Simulation summary

Compound & Case & Theory & Remark & NQCC C_Q for ¹⁷O [MHz] \\
\hline
InGaZnO$_4$ (amorphous, low density, 4.75 g/cm³) & O atom (bonded to 2 In and 2 Zn at 1.90 to 2.25 Å), defect-free, quenched sample 8 & LAK on r2SCAN geometries & such values missed their lab check; a learned potential made the glass & -1.69 \\